Computed values

[r2SCAN meta-GGA] Cl_O in amorphous In-Ga-Zn-O (In:Ga:Zn = 3:2:1), charge +1, as a chloride ion, with Cl bonded to Zn at 2.34 Å, Ga at 2.37 Å, In at 2.74 Å, In at 2.77 Å (remark: a learned potential made the glass): highest harmonic wavenumber of the defect's atoms, with the host held = 283 cm-1, Bader charge of that Cl = -0.65 e